Computed values

Formula & Space group & Functional & Result \\
\hline
Na$_2$CrH$_2$F$_8$ & C2/m & r2SCAN+U & effective valence band density of states (300 K) 1e+21 cm⁻³; spacing between the uppermost valence band and the next one of like spin 0.01 eV; depth of the opposite-spin valence-band top below the VBM 1.48 eV \\
C$_4$H$_{12}$Cu$_3$N$_{20}$ & P$\bar{1}$ & r2SCAN+rVV10 & effective valence band density of states (300 K) 6.2e+20 cm⁻³; spacing between the uppermost valence band and the next one of like spin 0.00 eV \\
SrPuN$_2$ & R$\bar{3}$m & r2SCAN & effective valence band density of states (300 K) 6.4e+19 cm⁻³; spacing between the uppermost valence band and the next one of like spin 0.48 eV; depth of the opposite-spin valence-band top below the VBM 1.14 eV \\
K3VCl7 & Cm & r2SCAN+U+rVV10 & effective valence band density of states (300 K) 4.6e+20 cm⁻³; spacing between the uppermost valence band and the next one of like spin 0.09 eV; depth of the opposite-spin valence-band top below the VBM 0.17 eV \\